DFT results

LDA predicts that a 2D sheet of magnesium bromide has an ionization potential of 7.42 eV.